First-principles data

## Hf12Co3Pt in Fm-3
BEEF-vdW results
remark: doubtful: the cell and its end members may not have kept one structure
ΔE_mix vs. Pm-3n Hf3Pt and Pm-3n Hf3Co: 0.660 meV atom⁻¹